alpha-SnO in P4/nmm, sheet, 3 layers | vdW-DF-cx | cleavage energy: 0.56 J/m²
monoclinic Al4As3P(010) surface in Cm, No. 8, 4.0-Å-thick slab | LDA | ionization energy: 5.95 eV
TiTa2NbC4 in Cmmm, B substituting for C (next to 1 Nb, 4 Ta and 1 Ti), 25% B | LAK | density of states within about 0.4 eV of the Fermi level: 0.291 states/eV per atom
cubic Ag2O(111) surface, 8.2-Å-thick slab | LDA (remark: doubtful: it includes the strain energy of another functional's geometry) | surface energy: 0.77 J/m²
hexagonal NZr(10-10) surface in P63/mmc, No. 194, 8.2-Å-thick slab | PBEsol | surface energy: 1.75 J/m²
Au2Ti, (001)-cut slab, ~13 Å thick, outermost Au replaced by Hg | LDA (VWN) (remark: doubtful) | magnetic moment: 0.08 μB per atom
monoclinic O5Pt3SZn in Pm, No. 6 | WC (remark: doubtful) | hole mass (harmonic mean over directions): 0.680 m_e
trigonal AsPd2 in P31m, No. 157, neutral vacant As site (VAs) (site 2 of 2), 27-atom cell, As-rich growth conditions | PBEsol | formation energy: 0.54 eV
scheelite-type CaF4Zn(001) surface, 8.2-Å-thick slab | r²SCAN | surface energy: 0.61 J/m²
Sc2GaAlS6 in R3 | MACE-MPA-0 (machine-learned potential) | shear modulus (Hill average): 31.83 GPa | Young's modulus (Hill average): 84.74 GPa | elastic constant C11: 128.2 GPa | elastic constant C12: 68.73 GPa | elastic constant C13: 55.20 GPa | elastic constant C33: 137.2 GPa
monoclinic C6MoNbTa4 in Cm, No. 8 | LDA (remark: doubtful: it includes the strain energy of another functional's geometry) | energy of mixing from Ta2MoC3 and Ta2NbC3 in the C2/m structure: -0.692 meV/atom
Ge in P63/mmc, (0001) surface, 12.4 Å film | revPBE (remark: doubtful: it includes the strain energy of another functional's geometry) | surface energy: 0.29 J/m²; vs experimental value: Ge (Fd-3m): surface energy 1.06 J/m² ({111} implied)
In2PAs in Pmm2, under +1% of biaxial strain in the (100) plane ({110} on the underlying cubic axes) | LDA | lattice constant a: 4.168 Å | lattice constant b: 4.239 Å | lattice constant c: 5.989 Å
TiCoNiSi6 in P3m1, Ga substituting for Si (next to 3 Co, 1 Ni and 6 Si), 16.7% Ga | PBE | density of states within about 0.4 eV of the Fermi level: 0.370 states/eV per atom
Ga4SSeTe2, Ge substituting for Ga (GeGa) (next to 1 Ga, 1 S and 2 Te) in a sheet, 12.5% Ge doping | rSCAN | work function: 3.91 eV
cubic BAs in F-43m | r²SCAN | lattice constant a: 4.787 Å; vs experimental value: a = 4.777 Å